PBEsol run on wulfenite (PbMoO4), at 12 GPa finished: calculated band gap = 1.77 eV
LDA run on Li2BaSnO4 (I-42m) finished: calculated band gap = 2.66 eV